First-principles data

1. clean Cu(111) surface, (cyclopentadienyl)tris(dimethylamido)hafnium adsorbed on a full inhibitor layer of pyridine (bound by pyridine → C5H4N* + ½ H2; 4.7 per nm²), less one molecule per cell,, 1.48 nm² surface unit cell, gas-phase pressure of 10 Pa: transition-state theory on rev-vdW-DF2//r²SCAN+rVV10 (remark: not checked against measurements; with estimated vibrations) lg θeq for molecular adsorption at 250 °C, with no reactions considered -9.1
2. gas-phase dissociative electron attachment e⁻ + GaMe2(nBu) → GaMe2 + nBu⁻: r²SCAN-D4//ωB97X-D3(BJ) (remark: not checked against measurements) thermochemical threshold Eth(0 K) 3.00 eV
3. reaction NH3* + Cl* → NH2* + HCl* on Al-terminated Al3Ti(110): harmonic transition-state theory on optB88-vdW//rev-vdW-DF2 (remark: the same calculation in rev-vdW-DF2 missed its lab check on barriers) log₁₀(k_−1/s⁻¹), reverse step, per site with θ = 1 for each reacting adsorbate, T = 300 °C 8.0
4. hydrogenated amorphous silicon carbonitride (SiCN:H) with 39% H (modelled as Si36N22C28H54), reaction Si-H + HF → Si-F + H2 of one molecule with one Si-H bond, at the bond with the lowest transition state found: r²SCAN on r²SCAN+rVV10 geometries (remark: barely checked against measurements; the glass is a bond-switching model; probably about 0.2 eV too low, to judge by coupled cluster on molecules) activation energy relative to the molecule's lowest-energy state next to the bond 0.95 eV
5. zinc blende Al0.67Sc0.33N with Ga on 8.33% of the cation sites, stress-free, one quasi-random Al28Sc16Ga4N48 cell: HSE06 on r²SCAN+rVV10 geometries (remark: not checked against measurements) energy difference from the wurtzite phase, E − E_wurtzite 99.7 meV per formula unit
6. Si (silicon), point defect Au_Si, net magnetization 2 μB (q = +1), 1 μB (q = 0): HSE06 (remark: the spin is unsure; such values missed their lab check) emission FWHM at 0 K for electron capture in charge state +1 0.04 eV
7. the gas-phase dissociation TeCl(SMe)⁻ → Te(SMe)⁻ + Cl: ωB97M-V//ωB97X-D3(BJ) (remark: not checked against measurements) dissociation energy at 0 K 2.49 eV
8. wurtzite AlN [P63mc], Y on Al's site next to a vacancy of Al, net spin 1 μB at charge -2 and 0 μB at charge -3, in a metastable form at charge -3: HISS (remark: this method missed its lab check) (-2/-3) level relative to the valence band maximum 3.38 eV, (-2/-3) level's depth below the conduction band minimum 3.24 eV
9. non-crystalline SiO2 with 4.1 surface OH per nm², reaction O-H* + (O)2ZrCl2* → (O)3ZrCl* + HCl (later ligand exchange; following O-H* + ZrCl4 → O-ZrCl3* + HCl and then O-H* + O-ZrCl3* → (O)2ZrCl2* + HCl; the grafted Zr is bonded to two O and one OH of the surface), 1.45 nm² simulation cell: rev-vdW-DF2//r²SCAN+rVV10 (remark: not checked against measurements; one patch of a glass that a learned potential made) reaction energy to the separated products 1.17 eV, ΔEr to the adsorbed product state, prior to desorption 0.62 eV, E_des of the gaseous product 0.56 eV
10. RuI4 → RuI3 + I (gas phase): PBE0-D3(BJ)//ωB97X-D3(BJ) (remark: not checked against measurements; includes a large, rough spin-orbit shift) bond strength (BDE, 0 K) 1.74 eV
11. gas-phase reaction Rh(allyl)(CO)2 → Rh(CO)2 + allyl: PBE0-D3(BJ) r_min(Rh–C), leaving ligand, reactant 2.173 Å, d_max(Rh-C) to the leaving ligand in the reactant 2.178 Å, total Wiberg-Mayer bond index to the leaving ligand 1.00, atoms-in-molecules (AIM) charge on the leaving ligand in the reactant -0.15 e, unrelaxed electronic dissociation energy 370 kJ mol⁻¹
12. 8-formula-unit anatase TiO2 cell containing 1 substitutional B_Ti and 1 interstitial H_i, minimum-energy configuration among those examined, at zero applied stress: r²SCAN+rVV10 (remark: this method missed its lab check; these methods wrongly put other TiO2 phases below rutile) relative energy (rutile = 0) 38.0 meV per formula unit
13. gas-phase dissociation WCpH → WCp + H: ωB97M-V//ωB97X-D3(BJ) (remark: not checked against measurements; a ground state's spin is unsure; a structure keeps a stray imaginary mode) bond strength (BDE, 0 K) 3.63 eV
14. Ru [P63/mmc], jump of one solute Zr atom into a neighboring Ru vacancy, 2.7 Å jump with fractional vector 1, 1, 0: LAK + a wind-force scattering model (remark: the same calculation in r2SCAN missed its lab check; its sign is often wrong in transition metals) electromigration wind-force coefficient K, Z*_wind × ρ, with j parallel to the jump vector (negative = force in the direction of electron flow) 65 micro-ohm cm
15. the Σ41 (540)[001] symmetric tilt grain boundary in rock-salt TiN: r2SCAN (remark: not checked against measurements) Griffith work of fracture of the perfect crystal on the boundary planes 5.46 J m⁻²
16. Ir [Fm-3m], jump of one host Ir atom into a neighboring Ir vacancy, 2.72 Å jump with fractional vector 0, 0.5, 0.5: PBEsol (remark: not checked against measurements) energy barrier Eb 2.79 eV
17. gas-phase reaction InH2(SMe) → InH + MeSH: CCSD(T)//PBE0-D3(BJ) (remark: not checked against measurements) enthalpy of activation at 298 K (one step) 180.4 kJ mol⁻¹
18. the gas-phase ion-pair formation e⁻ + Hf(NCO) → Hf⁺ + NCO⁻ + e⁻: ωB97M-V//ωB97X-D3(BJ) (remark: not checked against measurements; spin-contaminated; an atom's spin-orbit lowering may be too small) thermochemical threshold Eth(0 K) 8.21 eV
19. HfO2 (polar orthorhombic, Pca2_1) with Al on 6.25% of cation sites and O-site vacancies of which 1.56% of O sites are compensating and 1.56% uncompensated, at zero stress, one Hf30Al2O62 SQS realization, spatially uniform switching, roles of polar and spacer layers exchanged: r²SCAN+rVV10 (remark: not checked against measurements) polarization switching barrier 73.8 meV per formula unit, ΔE(reversed − initial), same dopant site occupancy 45.8 meV per formula unit, half the switched polarization along c 45.9 μC/cm2
20. gas-phase reaction W(OH)6 → W(OH)5 + OH: PBE0-D3(BJ) (remark: not checked against measurements) BDE_298 313.5 kJ mol⁻¹, entropy of reaction at 298 K and 1 bar 171 J/(mol K)
21. In2O3 in the amorphous state, O atom (neighbours In at 2.08 Å (which has 5 O), In at 2.20 Å (6 O), In at 2.29 Å (5 O), In at 2.33 Å (6 O)), quenched sample #1, defects: none, rearranged to lower energy, broadening: 1 eV, energy calibration: measured ZnO peak: r²SCAN with half a core hole (remark: not checked against measurements; a learned potential made the glass) absolute height of the 1st of 3 peaks in the oxygen K-edge absorption spectrum 1.38 Mb, σ_abs at O K-edge peak 2 of 3 0.88 Mb, photoabsorption cross-section σ at the 3rd of 3 O K-edge peaks 0.37 Mb
22. InP (indium phosphide), point defect N_P, electrically neutral, 1x10^20 defects/cc: HSE06 (partly with r²SCAN force constants) + T-matrix and Boltzmann transport (remark: the same calculation in r2SCAN missed its lab check) lattice thermal conductivity (LTC) at T = 200 K 68.7 W/mK, lattice thermal conductivity (LTC) at T = 400 K 34.6 W/mK, lattice thermal conductivity (LTC) at T = 600 K 22.2 W/mK
23. rutile-structured TiO2 with 2 dysprosium substituted for titanium and 1 missing oxygen atom per 8 formula units, Imm2 symmetry, lowest in energy of the configurations tested, relaxed at zero stress, axes as in ideal rutile (a ≤ b): LDA (remark: the same calculation in PBEsol on the r2SCAN+rVV10 structure missed its lab check) optical dielectric constant along the a axis 5.44, high-frequency relative permittivity ε∞ in the b direction 5.44, high-frequency relative permittivity parallel to the c axis 6.03
24. monoclinic InGaZnO4 (IGZO) [No. 10], point defect Ir_Ga, Ga and Zn ordered in rows, charge +1, spin 1/2, about Cs symmetry, nucleus: O with 1 Ir at 1.89 Å, 2 Zn at 2.05 to 2.07 Å and 1 Ga at 2.23 Å, 1.89 Å from the atom with the most spin: r²SCAN on HSE06 geometries (remark: in a test radical the isotropic part was over 25% off the all-electron value) isotropic ¹⁷O hyperfine constant A_iso -19.3 MHz, anisotropic ¹⁷O hyperfine coupling constant b (A∥ = a + 2b) -21.4 MHz